Zn4Ni4Sc3 in No. 71 | r2SCAN meta-GGA | hyperbolic bandwidth 0.00 eV | avg. Im ε_inter for λ from 800 to 2500 nm 56
HfZr2 in Cmcm | r2SCAN meta-GGA | hyperbolic bandwidth 0.00 eV | avg. Im ε_inter for λ from 800 to 2500 nm 40
ZnNi2Sc3 in No. 123 | r2SCAN meta-GGA | hyperbolic bandwidth 0.00 eV | avg. Im ε_inter for λ from 800 to 2500 nm 23
GaInPd2Sr in No. 129 | r2SCAN meta-GGA | hyperbolic bandwidth 0.00 eV | avg. Im ε_inter for λ from 800 to 2500 nm 39
CaAu2Sn3 in C2/m | r2SCAN meta-GGA | hyperbolic bandwidth 0.00 eV | avg. Im ε_inter for λ from 800 to 2500 nm 48
La2AgAu3Zn4 in P-4m2 | r2SCAN meta-GGA | hyperbolic bandwidth 0.00 eV | avg. Im ε_inter for λ from 800 to 2500 nm 44
Al4Pt5Nb in No. 47 | r2SCAN meta-GGA | hyperbolic bandwidth 0.00 eV | avg. Im ε_inter for λ from 800 to 2500 nm 35
InNi2La2 in No. 127 | r2SCAN meta-GGA | hyperbolic bandwidth 0.00 eV | avg. Im ε_inter for λ from 800 to 2500 nm 41
Zr4BS3 in Cmmm | r2SCAN meta-GGA | hyperbolic bandwidth 0.09 eV | avg. Im ε_inter for λ from 800 to 2500 nm 23
RhCuSe4 in No. 12 | r2SCAN meta-GGA | hyperbolic bandwidth 0.00 eV | avg. Im ε_inter for λ from 800 to 2500 nm 39
SrNi6Al12 in R-3m | r2SCAN meta-GGA | hyperbolic bandwidth 0.00 eV | avg. Im ε_inter for λ from 800 to 2500 nm 45
LaPt2Cu3 in Cmmm | r2SCAN meta-GGA | hyperbolic bandwidth 0.00 eV | avg. Im ε_inter for λ from 800 to 2500 nm 35